## Ge:In (Fd-3m, [In] = 8.1×10²⁰ cm⁻³, 1.85% of Ge sites), periodic array of neutral dopants, at the undoped r2SCAN lattice, no spin-orbit coupling, conduction band edge taken at L
LAK on r²SCAN geometries results
remark: not checked against measurements
E$_{V}$ − E$_{F}$ (undoped host with the same number of holes in jellium): 0.357 eV

## SiGe (space group F-43m) doped with 8.7×10²⁰ cm⁻³ Ga occupying 3.7% of the Ge sublattice, ordered alloy, periodic array of neutral dopants, at the undoped r2SCAN lattice, no spin-orbit coupling
r²SCAN results
remark: not checked against measurements
E$_{V}$ − E$_{F}$ (undoped host with the same number of holes in jellium): 0.328 eV

## InAs (F-43m) with a substitutional silicon concentration of 1.1×10²¹ cm⁻³ (6.25% of the arsenic sublattice), periodic array of neutral dopants, at the undoped r2SCAN+rVV10 lattice, no spin-orbit coupling
HSE06 on r²SCAN geometries results
remark: not checked against measurements
E$_{V}$ − E$_{F}$ (undoped host with the same number of holes in jellium): 0.299 eV

## GaN:Mg (P6₃mc) with [Mg] = 6.1×10²⁰ cm⁻³ (1.39% of Ga sites), periodic array of neutral dopants, at the undoped r2SCAN lattice, no spin-orbit coupling
TASK on r²SCAN geometries results
remark: not checked against measurements
Fermi level penetration into the valence band (rigid bands of the pure host, same hole density): 0.106 eV
Fermi-level density of states N(E$_{F}$) for the same number of holes in rigid host bands: 9.2e+21 per eV per cm³

## Ge:Al (Fd-3m, [Al] = 2.0×10²⁰ cm⁻³, 0.463% of Ge sites), periodic array of neutral dopants, at the undoped r2SCAN lattice, no spin-orbit coupling, conduction band edge taken at L
TASK on r²SCAN geometries results
remark: not checked against measurements
Fermi level penetration into the valence band (rigid bands of the pure host, same hole density): 0.170 eV
Fermi-level density of states N(E$_{F}$) for the same number of holes in rigid host bands: 1.9e+21 per eV per cm³

## tantalum-doped 2H-MoSe$_{2}$ (P63/mmc) at a doping level of 6.7×10²⁰ atoms/cm³ (4.17% Mo-site substitution), bulk layered crystal, periodic array of neutral dopants, at the undoped r2SCAN+rVV10 lattice, no spin-orbit coupling
HSE06 on r²SCAN+rVV10 geometries results
remark: not checked against measurements; the sampled k-points may miss some valleys
E$_{V}$ − E$_{F}$ (undoped host with the same number of holes in jellium): 0.320 eV

## InP (F-43m) with a substitutional magnesium concentration of 1.2×10²¹ cm⁻³ (6.25% of the indium sublattice), periodic array of neutral dopants, at the undoped r2SCAN+rVV10 lattice, no spin-orbit coupling
TASK on r²SCAN geometries results
remark: not checked against measurements
E$_{V}$ − E$_{F}$ (undoped host with the same number of holes in jellium): 0.283 eV

## Si:B (Fd-3m, [B] = 7.7×10²⁰ cm⁻³, 1.56% of Si sites), periodic array of neutral dopants, at the undoped r2SCAN lattice, no spin-orbit coupling
TASK on r²SCAN geometries results
remark: not checked against measurements
E$_{V}$ − E$_{F}$ (undoped host with the same number of holes in jellium): 0.290 eV

## InAs (F-43m) with Mg on 3.12% of the In sites (5.6×10²⁰ cm⁻³), periodic array of neutral dopants, at the undoped r2SCAN+rVV10 lattice, no spin-orbit coupling
HSE06 on r²SCAN geometries results
remark: not checked against measurements
Fermi level penetration into the valence band (rigid bands of the pure host, same hole density): 0.190 eV
Fermi-level density of states N(E$_{F}$) for the same number of holes in rigid host bands: 4.5e+21 per eV per cm³

## 3C-SiC:Ga (F-43m, [Ga] = 3.0×10²¹ cm⁻³, 6.25% of Si sites), periodic array of neutral dopants, at the undoped r2SCAN lattice, no spin-orbit coupling
HSE06 on r²SCAN geometries results
remark: not checked against measurements
hole Fermi energy measured down from the top of the valence band: 0.232 eV
E$_{C}$ − E$_{F}$: 2.365 eV

## InAs (space group F-43m) doped with 2.8×10²⁰ cm⁻³ Zn occupying 1.56% of the In sublattice, periodic array of neutral dopants, at the undoped r2SCAN+rVV10 lattice, no spin-orbit coupling
LAK on r²SCAN geometries results
remark: not checked against measurements
Fermi level penetration into the valence band (rigid bands of the pure host, same hole density): 0.111 eV
Fermi-level density of states N(E$_{F}$) for the same number of holes in rigid host bands: 3.8e+21 per eV per cm³

## InP (F-43m) with C on 1.56% of the P sites (3.1×10²⁰ cm⁻³), periodic array of neutral dopants, at the undoped r2SCAN+rVV10 lattice, no spin-orbit coupling
r²SCAN results
remark: not checked against measurements
Fermi level penetration into the valence band (rigid bands of the pure host, same hole density): 0.112 eV
Fermi-level density of states N(E$_{F}$) for the same number of holes in rigid host bands: 4.2e+21 per eV per cm³

## nitrogen-doped 2H-WS$_{2}$ (P63/mmc) at a doping level of 7.7×10²⁰ atoms/cm³ (2.08% S-site substitution), bulk layered crystal, periodic array of neutral dopants, at the undoped r2SCAN+rVV10 lattice, no spin-orbit coupling
TASK on r²SCAN+rVV10 geometries results
remark: not checked against measurements
Fermi level penetration into the valence band (rigid bands of the pure host, same hole density): 0.441 eV
Fermi-level density of states N(E$_{F}$) for the same number of holes in rigid host bands: 3e+21 per eV per cm³

## GaAs (F-43m) with Be on 6.25% of the Ga sites (1.4×10²¹ cm⁻³), periodic array of neutral dopants, at the undoped r2SCAN lattice, no spin-orbit coupling
LAK on r²SCAN geometries results
remark: not checked against measurements
hole Fermi energy measured down from the top of the valence band: 0.335 eV
E$_{C}$ − E$_{F}$: 1.785 eV

## SiGe (F-43m) with Al on 3.12% of the Si sites (7.3×10²⁰ cm⁻³), ordered alloy, periodic array of neutral dopants, at the undoped r2SCAN lattice, no spin-orbit coupling
HSE06 on r²SCAN geometries results
remark: not checked against measurements
hole Fermi energy measured down from the top of the valence band: 0.282 eV
E$_{C}$ − E$_{F}$: 1.300 eV

## 2H-WSe2 (P63/mmc) with Ta on 3.12% of the W sites (5.0×10²⁰ cm⁻³), bulk layered crystal, periodic array of neutral dopants, at the undoped r2SCAN+rVV10 lattice, no spin-orbit coupling
r²SCAN on r²SCAN+rVV10 geometries results
remark: not checked against measurements
Fermi level penetration into the valence band (rigid bands of the pure host, same hole density): 0.258 eV
Fermi-level density of states N(E$_{F}$) for the same number of holes in rigid host bands: 4.2e+21 per eV per cm³